{"compound": "glassy InGaZnO4", "system": "O atom (bonded to 2 In and 1 Ga; 2.79 Å from the defect) at an O vacancy holding one H (charge +1; as H on metal; the missing O was bonded to 1 In, 1 Ga and 1 Zn; nearest metals In at 1.9 Å, Ga at 2.3 Å, Zn at 2.4 Å, In at 2.8 Å and In at 3.4 Å)", "method": "r2SCAN", "remark": "such values missed their lab check; a learned potential made the glass", "C_Q(¹⁷O) [MHz]": 3.06, "EFG asymmetry parameter η": 0.58}
{"compound": "process e⁻ + CH2FCN → CH2F + CN⁻ (dissociative attachment, gas phase)", "system": "parent molecule: fluoroacetonitrile", "method": "ωB97M-V//ωB97X-D3(BJ)", "remark": "not checked against measurements", "thermochemical threshold at 0 K [eV]": 1.03}
{"compound": "h-BN", "space_group": "P63/mmc", "system": "B on N's site, at the measured lattice, charge 0, atom: B with 3 B at 1.60 Å, part of the defect", "method": "r2SCAN ΔSCF", "remark": "such values missed their lab check, which had only other elements; less sure, as charge may have moved towards the hole", "B 1s BE shift vs. pristine crystal [eV]": -4.00, "final-state contribution to the B 1s core-level shift relative to the perfect crystal [eV]": -0.62}
{"compound": "the gas-phase dissociative ionization e⁻ + RuCpEt(CO)2 → RuEt(CO)2⁺ + Cp + 2 e⁻", "method": "PBE0-D3(BJ)//ωB97X-D3(BJ)", "remark": "not checked against measurements", "thermochemical threshold at 0 K [eV]": 10.70}
{"compound": "a-HfO2 with a surface OH coverage of 6.7 per nm²", "system": "reaction O-H* + HfCp2Me2 → O-Hf(C5H5)Me2* + CpH (HfCp2Me2 = bis(cyclopentadienyl)dimethylhafnium) at a full inhibitor layer of trimethoxy(propyl)silane (bound by Si(nPr)(OMe)3 + H* → SiC5H13O2* + CH4O; 2.5 per nm²), less one molecule per cell,, 1.19 nm² cell, gas at 10 Pa", "method": "transition-state theory on rev-vdW-DF2//r2SCAN+rVV10", "remark": "not checked against measurements; from a constrained structure, not a true saddle; one patch of a glass that a learned potential made; with estimated vibrations", "log10 of the net turnover frequency in s⁻¹ at 150 °C, neglecting competing reactions": -26.0, "log10 of the net turnover frequency in s⁻¹ at 250 °C, neglecting competing reactions": -21.6, "log10 of the net turnover frequency in s⁻¹ at 350 °C, neglecting competing reactions": -18.5}
{"compound": "In-Ga-Zn oxide (amorphous, 2:1:1 metal atomic ratio)", "system": "Zn atom (bonded to 5 O; 2.49 Å from the defect) at interstitial H (charge +1; as a hydroxyl; nearest metals Zn at 2.5 Å, In at 2.5 Å, In at 2.6 Å, Ga at 2.7 Å and In at 3.1 Å)", "method": "r2SCAN", "remark": "not checked against measurements; a learned potential made the glass; without the cell's charged background, about 0.2 eV higher per unit of positive charge; with the core hole its sign may differ", "Zn 1s binding energy shift in the initial-state approximation, relative to the Zn mean in the pristine film [eV]": -0.28, "initial-state contribution to the Zn 1s binding energy shift, referenced to the same atom with no defect present [eV]": 0.02}
{"compound": "clean (111) surface of iridium", "system": "surface Ir atom (bonded to 9 Ir, and to Br of the adsorbate; level with the adsorbate-free surface's top heavy atom; one of 6 alike) beside reacted Br2 (split into 2 × Br (on Ir)), coverage 0.98 per nm²", "method": "r2SCAN on r2SCAN+rVV10 geometries", "remark": "other products may be lower", "ground-state Bader charge of Ir [e]": 0.01, "atoms-in-molecules (AIM) charge on Ir with the core vacancy present and its charge counted [e]": -0.15, "difference between the highest and lowest initial-state Ir 4f7/2 shifts of like atoms [eV]": 0.10}
{"compound": "WCl2(OH)⁺ + Cl + 2e⁻ channel in electron ionization of gaseous WCl3(OH)", "method": "ωB97M-V//ωB97X-D3(BJ)", "remark": "not checked against measurements; a ground state's spin is unsure", "thermochemical threshold at 0 K [eV]": 11.47}
{"compound": "the gas-phase dissociative ionization e⁻ + IrClBr3 → IrClBr2 + Br⁺ + 2 e⁻", "method": "B2GP-PLYP-D3(BJ)//ωB97X-D3(BJ)", "remark": "not checked against measurements; a ground state's spin is unsure", "thermochemical threshold at 0 K [eV]": 13.63}
{"compound": "unsupported 6-cation-layer Hf0.5Zr0.5O2 (100) slab cleaved from the antipolar Pbca phase", "system": "indexed on a 10.0 × 5.2 × 5.1 Å cell, Hf and Zr in alternate planes, at -3% biaxial strain, bare", "method": "r2SCAN+rVV10", "remark": "not checked against measurements; it may have no barrier to the lower form; only metastable", "avg. bond length (cation layer no. 1 from the surface, top/bottom avg.) [Å]": 2.049, "avg. bond length (cation layer no. 2 from the surface, top/bottom avg.) [Å]": 2.088, "avg. bond length (cation layer no. 3 from the surface, top/bottom avg.) [Å]": 2.127}
{"compound": "electron-induced loss of a singly charged oxygen cation from gas-phase HfOCl leaving neutral HfCl and 2 free electrons", "method": "PBE0-D3(BJ)//ωB97X-D3(BJ)", "remark": "not checked against measurements", "thermochemical threshold at 0 K [eV]": 21.36}
{"compound": "gaseous TaHCl3⁻", "system": "triplet, anion of: trichlorohydridotantalum", "method": "ωB97X-D3(BJ)", "R_Ta–H [Å]": 1.788, "r(Ta-Cl) (center to ligand) [Å]": 2.383, "θ_Cl-Ta-Cl [degrees]": 113, "angle between the Ta–Cl and Ta–H bonds [degrees]": 105}
{"compound": "polar orthorhombic (Pca21) ZrO2 with Ga on 6.25% of the cation sites and compensating vacancies on 1.56% of the O sites", "system": "(001) film at -1% biaxial strain, one quasi-random Zr30Ga2O63 cell", "method": "r2SCAN", "remark": "not checked against measurements", "a [Å]": 5.228, "cell parameter b [Å]": 5.011, "unit-cell parameter c [Å]": 5.121}
{"compound": "F_O point defect in a-Al2O3 sandwiched by Pt(111) contacts", "system": "2.5 Å from the electrode's outer plane at interface 1, at a site bonded to 2 Al + 1 Pt, 9.9×10¹³ per cm²", "method": "LAK", "remark": "one site in one model; run without spin; only its sign was checked against measurements", "change in the barrier to electrons at the gate electrode (positive when the effective work function goes up) [eV]": -0.17}
{"compound": "bare molybdenum(110)", "system": "reaction Mo(C6H6)2 → C12H11Mo* + H* (by C-H scission) at a full inhibitor layer of butanethiol (bound by BuSH → C4H9S* + ½ H2; 5.9 per nm²), less one molecule per cell,, 1.54 nm² cell, gas at 10 Pa", "method": "transition-state theory on r2SCAN+rVV10", "remark": "not checked against measurements; a spectator ligand has slipped on or left its metal; a structure isn't fully relaxed; with estimated vibrations", "log10 of the reactive sticking probability at 250 °C": -27.8}
{"compound": "12.5 cat.% Al + 6.25 cat.% Ge co-doped tetragonal Hf0.5Zr0.5O2 (P42/nmc) with compensating O vacancies on 3.12% of O sites", "system": "stress-free, one quasi-random Hf13Zr13Al4Ge2O62 cell", "method": "PBEsol", "remark": "the same calculation in r2SCAN+rVV10 missed its lab check; the tetragonal cell is distorted, and is tetragonal only on average", "mean static dielectric constant at fixed strain": 26.0, "smallest principal component of the clamped static dielectric tensor": 20.7, "middle principal static relative permittivity at fixed strain": 25.7, "highest principal static relative permittivity at constant strain": 31.5}
{"compound": "alpha-As2Se3", "system": "point defect Ru_i", "method": "HSE06", "remark": "a lower state may be missing; less sure for a partly filled d or f shell; a charge may not be stable; this method missed its lab check", "E(+/2+) - E_VBM [eV]": 0.95, "E_CBM - E(+/2+) [eV]": 1.10, "E(0/+) - E_VBM [eV]": 1.06, "E_CBM - E(0/+) [eV]": 1.00}
{"compound": "hydroxylated monoclinic ZrO2(-111), with 4.5 bridging OH per nm²", "system": "bis(ethylcyclopentadienyl)ruthenium adsorbed on a full inhibitor layer of butylphosphonic acid (bound by BuPO3H2 + OH* → PC4H10O3* + H2O; 4.5 per nm²), less one molecule per cell,, 1.33 nm² cell", "method": "transition-state theory on optB88-vdW//r2SCAN+rVV10", "remark": "not checked against measurements; the reference layer relaxed to a lower form; with estimated vibrations", "Arrhenius activation energy of molecular desorption at 250 °C [eV]": 1.18, "log10[k_des,mol (s⁻¹)] at 150 °C": 4.2, "log10[k_des,mol (s⁻¹)] at 250 °C": 6.9, "log10[k_des,mol (s⁻¹)] at 350 °C": 8.7}
{"compound": "a-SiO2 with a low mass density", "system": "one He atom, at one cell's lowest site, centred 3.17 Å from the nearest atom of the undisturbed glass, closest contact He to O 3.17 Å, at rest", "method": "r2SCAN+rVV10", "remark": "the glass is a bond-switching model", "Bader effective charge of helium [e]": 0.00, "maximum atomic displacement of the glass [Å]": 0.02, "glass strain energy [eV]": 0.00}
{"compound": "Al3Ti", "space_group": "I4/mmm, No. 139", "system": "free-standing (001) slab, 1.93 nm thick,, D022 structure, 9 atomic layers, both faces Al-terminated, 300 K, current along [110]", "method": "r2SCAN", "remark": "not checked against measurements", "ballistic electrical conductance per unit transverse length [G₀/nm]": 8.02, "ballistic conductance normalised to cross-sectional area [×10¹⁵ S/m²]": 0.323, "(G_bal/A)/(G_bal/A)_bulk": 0.653, "CRTA conductivity divided by the bulk value at identical τ": 0.499}
{"compound": "4H-SiC", "space_group": "P63mc, No. 186", "system": "point defect Mo_Si, 4H polytype, quasi-cubic (k) Si site, neutral, 2 unpaired electrons", "method": "HSE06", "remark": "from a small supercell, whose images affect the defect strongly", "on-site spring constant k_min of molybdenum in the most compliant direction [eV/Å²]": 17.7, "middle eigenvalue of the on-site force-constant matrix of Mo [eV/Å²]": 25.1, "on-site spring constant k_max of molybdenum in the direction of greatest stiffness [eV/Å²]": 25.1}
{"compound": "cassiterite (SnO2)", "system": "point defect Cl_i", "method": "r2SCAN with HSE06 band edges + a polaron self-interaction correction", "remark": "a lower state may be missing; the host's gap may be too narrow", "E(0/+) - E_VBM [eV]": 2.12, "E_CBM - E(0/+) [eV]": 0.73}
{"compound": "Mg in place of one Si atom 1.4 Å below the Si-terminated NiSi2(111) surface", "method": "RPBE on rescaled rev-vdW-DF2 geometries", "remark": "the same calculation in rev-vdW-DF2 missed its lab check on pure metals", "substitution energy E_sub (Mg on the Si site, elemental solid reference states) [eV]": 0.36, "segregation energy ΔE_seg referenced to a like site 4.6 Å beneath the surface (negative values favour this site) [eV]": 0.61}
{"compound": "coincidence interface of Si-terminated CoSi2(111) with Ru(0001)", "system": "matched at 7:13 surface cells, rotated by 5.2°, Ru strained by 2% and 2%", "method": "PBEsol", "remark": "the same calculation in r2SCAN missed its lab check; an idealized interface", "W_ad [J/m^2]": 4.10}
{"compound": "dissociation step *P(CH3)3 → *P(CH3)2 + *CH3 on the (111) facet of Cu", "method": "optB88-vdW//rev-vdW-DF2", "remark": "the same calculation in rev-vdW-DF2 missed its lab check", "energy barrier for the surface reaction from the adsorbed initial state [eV]": 1.71, "apparent activation barrier, referenced to the gas-phase reactant [eV]": 0.20}
{"compound": "gaseous Zr(CF3)(OMe)3", "system": "name: trimethoxo(trifluoromethyl)zirconium", "method": "ωB97X-D3(BJ)", "zero-point energy [eV]": 3.752}
{"compound": "SiH3SiH2SiH2 adsorbed on Si-terminated ZrSi2(021) (axes c < a < b)", "method": "r2SCAN+rVV10//rev-vdW-DF2", "remark": "the same calculation in rev-vdW-DF2 missed its lab check", "ΔE_f [SiH4(g)/H2(g) reference] [eV]": -1.55}
{"compound": "In-Ga-Zn oxide (amorphous, 2:2:1 metal atomic ratio)", "system": "In atom (bonded to 6 O; 3.50 Å from the defect) at interstitial H (charge +1; as a hydroxyl; nearest metals Zn at 2.4 Å, Zn at 2.4 Å, In at 2.7 Å, In at 3.4 Å and Ga at 3.5 Å)", "method": "LAK on r2SCAN geometries", "remark": "such values missed their lab check, which had only other elements; a learned potential made the glass", "indium-115 quadrupolar coupling C_Q [MHz]": -268}
{"compound": "gaseous Ti(tBu)Cl3⁺", "system": "doublet, cation of: (tert-butyl)trichlorotitanium", "method": "ωB97X-D3(BJ)", "remark": "the ion is at best metastable", "Hirshfeld charge on Ti [e]": 0.46, "net Hirshfeld charge on the tert-butyl fragment [e]": 0.64, "least positive Hirshfeld partial charge among the chlorine atoms [e]": -0.04, "most positive chlorine Hirshfeld atomic charge [e]": -0.03, "Hirshfeld ρ_s(Ti)": 0.29, "Hirshfeld spin population on the tert-butyl ligand": 0.68}
{"compound": "a-InZnO (In:Zn = 1:1)", "system": "O atom (bonded to 3 In; to 4 In without the defect; 3.60 Å from the defect) at interstitial H (charge -1; as a hydroxyl; nearest metals In at 2.7 Å, In at 2.7 Å, In at 2.9 Å, In at 3.1 Å and Zn at 3.1 Å)", "method": "LAK on r2SCAN geometries", "remark": "such values missed their lab check; a learned potential made the glass; it may ionize in a larger cell; metals trap two of the electrons, and in HSE06 such forms are almost never as stable as charge +1; includes a lasting rearrangement of the glass; the sign means little, as η is near 1", "C_Q(¹⁷O) [MHz]": -4.36}
{"compound": "an O vacancy near the interface of amorphous Al2O3 on amorphous InGaZn4O7", "system": "2.2 Å into the amorphous InGaZn4O7 from interface 1, total charge +2, reaction: H in the O vacancy + H on a nearby anion → the vacancy + H2", "method": "r2SCAN + harmonic transition-state theory", "remark": "one path at one site in one model; the reactants have a lower arrangement; only H's modes are counted; no tunnelling; not checked against measurements", "forward H/D kinetic isotope effect at 125 °C": 2.8, "forward H/D kinetic isotope effect at 400 °C": 2.0}
{"compound": "TiBr2* → TiBr* + Br* on Si-terminated TiSi(210) (b < c < a)", "method": "rev-vdW-DF2", "remark": "the saddle has no imaginary mode on a rigid slab", "d(Ti–Br) at the transition state for the bond being cleaved [Å]": 3.99, "Bader charge on the adsorbate in the transition state (net) [e]": -0.23, "ZPVE correction to the forward barrier height [eV]": -0.02}